{"compound": "Sr2RhZn5", "space_group": "I4mm, No. 107", "method": "r²SCAN", "reflectance at a wavelength of 450 nm [%]": 58, "reflectance at a wavelength of 550 nm [%]": 59, "reflectance at a wavelength of 633 nm [%]": 65, "reflectance at a wavelength of 650 nm [%]": 66}